Calculated properties

compound & symmetry & case & functional & result \\
\hline
Pb2SeTe & P4mm & +0.5% uniaxial strain along [001] & GGA-PBEsol & strain energy 0.173 meV/atom; σ (uniaxial, tension positive) 0.368 GPa \\
Hf3SnSe2S6 & - & sheet, both in-plane lattice constants changed by +1.5% & GGA-PBE & strain energy 4.566 meV/atom; average in-plane stress σ2D (+ tensile, − compressive) 1.183 N/m \\
Ti2Sn3S5Se5 & P3m1 & +3% biaxial strain in the (0001) plane & PET-OMAD-S+D3(BJ) (machine-learned potential) & strain energy 15.33 meV/atom; direction-averaged in-plane stress σip (positive for tension) 3.766 GPa \\
In9Ga3Se6TeS5 & No. 157 & (0001)-plane biaxial strain: -2% & PET-OMAD-S+D3(BJ) (machine-learned potential) & strain energy 6.112 meV/atom; direction-averaged in-plane stress σip (positive for tension) -1.996 GPa \\
lead metastannate & No. 38 & (010)-plane biaxial strain: +1.5% & GGA-PBEsol & strain energy 4.162 meV/atom; direction-averaged in-plane stress σip (positive for tension) 3.429 GPa \\
ordered MoSe1.75Te0.25 & No. 6 & (001)-plane biaxial strain: +3% & SevenNet-0+D3(BJ) (machine-learned potential) & strain energy 21.79 meV/atom; direction-averaged in-plane stress σip (positive for tension) 5.439 GPa \\
lead zirconate titanate 50/50 & No. 99 & uniaxial strain ∥ [100]: +1.5%, transverse dimensions constant & GGA-PBEsol & strain energy 1.914 meV/atom; σ (uniaxial, tension positive) 3.347 GPa \\
Ge2HfN4 & No. 9 & (100)-plane biaxial strain: +1% & GGA-PBEsol & strain energy 2.692 meV/atom; direction-averaged in-plane stress σip (positive for tension) 3.669 GPa \\
WAl4 & I4/m & +1.2% biaxial strain in the (100) plane & SevenNet-0 (machine-learned potential) & strain energy 0.901 meV/atom; direction-averaged in-plane stress σip (positive for tension) 0.807 GPa \\
BaSrTi2O6 & Fm-3m & -4.5% uniaxial strain along [111] & rigid-ion Morse (force field) & strain energy 25.39 meV/atom; σ (uniaxial, tension positive) -14.59 GPa \\
TiTaN2 & P3m1 & +2.4% biaxial strain in the (0001) plane, other dimensions held & PET-MAD-S 1.6 (machine-learned potential) & strain energy 19.27 meV/atom; direction-averaged in-plane stress σip (positive for tension) 9.833 GPa \\
Sr4AgCuO8 & No. 12 & (001)-plane biaxial strain: -1.5% & GGA-PBE & strain energy 4.081 meV/atom; direction-averaged in-plane stress σip (positive for tension) -3.051 GPa \\